Computed values

We ran r2SCAN-L on the (10-10) surface of CaZnPb in P63mc (12.2 Å film) and found that its electronic density of states near the Fermi level (within about 0.2 eV) is 0.420 states/eV per atom.

When the (100) surface of MgAuZn2 in I4/mmm (10.1 Å film) is calculated with HISS+SOC, the electronic density of states near the Fermi level (within about 0.2 eV) is 0.248 states/eV per atom.

When the (110) face of BaYIn2 in P4/mmm (5.5 Å film) is calculated with r2SCAN+SOC, the electronic density of states near the Fermi level (within about 0.2 eV) is 0.801 states/eV per atom.

We ran LDA on the (010) face of FeN2 in Pnnm (4.6 Å film) and found that its electronic density of states near the Fermi level (within about 0.2 eV) is 0.938 states/eV per atom, its spin polarization around the Fermi energy is -67.40 % and its maximum local spin moment is 1.143 μB.

We ran HISS on a (11-20)-oriented film of TiV2C2 (about 7 Å thick (on the ordered crystal's own axes)) and found that its electronic density of states near the Fermi level (within about 0.2 eV) is 0.298 states/eV per atom.

We ran HSE on the (001) face of Nb5Ru6Pt in Immm (19.0 Å film) and found that its electronic density of states near the Fermi level (within about 0.2 eV) is 0.481 states/eV per atom.

When Y5RuCu4 in P4/mmm is calculated with BEEF-vdW, the electronic density of states near the Fermi level (within about 0.2 eV) is 0.661 states/eV per atom.

When the (001) surface of Ta3GeSi5 in C2 (13.2 Å film) is calculated with GGA-PBEsol, the electronic density of states near the Fermi level (within about 0.2 eV) is 0.643 states/eV per atom.

When the (100) face of Co4PtNi8 in C2/m (3.9 Å film) is calculated with r²SCAN, the electronic density of states near the Fermi level (within about 0.2 eV) is 0.914 states/eV per atom, the spin polarization around the Fermi energy is -70.99 % and the maximum local spin moment is 2.164 μB.

We ran r2SCAN+D3(BJ)+SOC on the (100) face of BaCaSb in P4/nmm (4.9 Å film) and found that its electronic density of states near the Fermi level (within about 0.2 eV) is 1.402 states/eV per atom.

When the (010) face of Cr2B in Fddd (3.6 Å film) is calculated with r²SCAN, the electronic density of states near the Fermi level (within about 0.2 eV) is 0.867 states/eV per atom.

When the (010) face of Au7Zn2Ga2 in Imm2 (6.2 Å film) is calculated with r²SCAN, the electronic density of states near the Fermi level (within about 0.2 eV) is 0.277 states/eV per atom.

We ran LDA on the (010) face of Au3O4 in P2_1/c (13.6 Å film) and found that its electronic density of states near the Fermi level (within about 0.2 eV) is 0.614 states/eV per atom.

When HfMo2Ga2 in P4/mbm is calculated with r²SCAN, the electronic density of states near the Fermi level (within about 0.2 eV) is 0.337 states/eV per atom.

When the (11-20) face of V4AgGaC2 in P-6m2 (4.3 Å film) is calculated with GGA-PBEsol, the electronic density of states near the Fermi level (within about 0.2 eV) is 0.599 states/eV per atom.

We ran HISS on the (110) surface of HfTiCu in I4mm (10.7 Å film) and found that its electronic density of states near the Fermi level (within about 0.2 eV) is 0.679 states/eV per atom.

We ran r²SCAN on the (110) face of RuRhPt2Al4 in P4mm (6.5 Å film) and found that its electronic density of states near the Fermi level (within about 0.2 eV) is 0.339 states/eV per atom.

We ran v2-sregTM on the (110) face of MgAg2TeSe4 in Imma (13.9 Å film) and found that its electronic density of states near the Fermi level (within about 0.2 eV) is 0.378 states/eV per atom.

We ran HSE on a (110)-oriented film of La3AuZn2 (about 8 Å thick, with Ag for the outermost Au) and found that its electronic density of states near the Fermi level (within about 0.2 eV) is 0.841 states/eV per atom.

When the (11-20) surface of Hf2Ti2C3N in R-3m (7.9 Å film) is calculated with HSE, the electronic density of states near the Fermi level (within about 0.2 eV) is 0.211 states/eV per atom.

When the (11-20) face of Mg6Pd2Cu in P-3m1 (6.9 Å film) is calculated with HSE12s, the electronic density of states near the Fermi level (within about 0.2 eV) is 0.450 states/eV per atom.

When the (100) surface of YGa4 in Imma (6.6 Å film) is calculated with HSE (remark: doubtful), the electronic density of states near the Fermi level (within about 0.2 eV) is 0.251 states/eV per atom.

We ran mBEEF on the (110) face of RuPdGa2 in P4/mmm (6.5 Å film) and found that its electronic density of states near the Fermi level (within about 0.2 eV) is 0.448 states/eV per atom.

We ran HISS on the (100) face of Ti5Ge in Cmmm (5.8 Å film) and found that its electronic density of states near the Fermi level (within about 0.2 eV) is 0.514 states/eV per atom.